Relaxed structures from a DFT study of cleavage through a sheet of Se on Ru sites in the (0001) plane of Ru (P63/mmc); 3.95 Se per nm² or 1 per 4 primitive cells of the plane, neutral cell, cut between atomic planes 2.13 Å apart

They can include metastable forms, forms that only their symmetry keeps from distorting, and reference structures, such as a clean host or a free molecule. Many lattices were held, and may come from another functional. Learned potentials proposed many of the starting structures, and made any amorphous part.

A slab (31 Ru and 1 Se atoms), relaxed in r2SCAN with the first 8 atoms held:
32
Lattice="5.4084 0 0 2.7042 4.6838 0 0 0 27.4" pbc="T T F"
Ru 1.352 0.78 12.641
Ru 4.056 0.78 12.641
Ru 2.704 3.122 12.641
Ru 5.408 3.122 12.641
Ru 2.704 1.561 14.771
Ru 5.408 1.561 14.771
Ru 4.056 3.903 14.771
Ru 6.76 3.903 14.771
Ru 2.698 1.555 6.336
Ru 5.406 1.569 6.336
Ru 4.056 3.903 6.338
Ru 6.768 3.9 6.336
Ru 1.349 0.777 8.375
Ru 4.056 0.78 8.385
Ru 2.707 3.121 8.375
Ru 5.407 3.126 8.375
Ru 2.701 1.56 10.513
Ru 5.409 1.564 10.513
Ru 4.056 3.903 10.524
Ru 6.762 3.9 10.513
Ru 1.373 0.769 16.898
Ru 4.056 0.78 16.882
Ru 2.702 3.146 16.898
Ru 5.388 3.109 16.898
Ru 5.396 1.507 18.987
Ru 2.756 1.578 18.987
Ru 6.719 3.939 18.987
Ru 4.056 3.903 19.071
Ru 1.763 0.792 21.092
Ru 5.213 2.76 21.092
Ru 2.488 3.472 21.092
Se 4.056 0.78 22.063

A periodic cell of the crystal with a sheet of the guest (Ru31Se), relaxed in r2SCAN:
{"group": "P-6m2", "cell": {"a": 5.408, "c": 17.058}, "sites": [["Ru", "1d", "1/3", "2/3", 0.5], ["Ru", "2g", 0, 0, 0.1261], ["Ru", "2g", 0, 0, 0.3748], ["Ru", "2h", "1/3", "2/3", 0.2503], ["Ru", "3j", 0.3292, 0.1646, 0], ["Ru", "3k", 0.3327, 0.1663, 0.5], ["Ru", "6n", 0.0009, 0.5005, 0.3757], ["Ru", "6n", 0.3318, 0.1659, 0.2514], ["Ru", "6n", 0.5018, 0.0037, 0.1279], ["Se", "1c", "1/3", "2/3", 0]]}

A periodic cell of the crystal with a sheet of the guest (31 Ru and 1 Se atoms), relaxed in r2SCAN:
32
Lattice="5.4084 0 0 2.7042 4.6838 0 0 0 17.0786" pbc="T T T"
Ru 4.051 3.891 1.136
Ru 5.414 1.545 1.181
Ru 2.7 1.573 1.158
Ru 6.746 3.857 1.174
Ru 1.353 0.758 3.272
Ru 4.054 0.764 3.253
Ru 2.711 3.11 3.273
Ru 5.395 3.103 3.279
Ru 2.708 1.542 5.394
Ru 5.405 1.541 5.397
Ru 4.055 3.888 5.383
Ru 6.76 3.89 5.394
Ru 1.352 0.763 7.516
Ru 4.056 0.764 7.516
Ru 2.707 3.108 7.516
Ru 5.405 3.107 7.516
Ru 2.708 1.542 9.637
Ru 5.405 1.541 9.634
Ru 4.055 3.888 9.648
Ru 6.76 3.89 9.638
Ru 1.353 0.758 11.759
Ru 4.054 0.764 11.778
Ru 2.711 3.11 11.759
Ru 5.395 3.103 11.752
Ru 5.414 1.545 13.851
Ru 2.7 1.573 13.873
Ru 4.051 3.891 13.895
Ru 6.746 3.857 13.857
Se 3.82 0.491 16.055
Ru 1.347 0.78 16.055
Ru 5.327 3.011 16.055
Ru 2.708 3.173 16.055
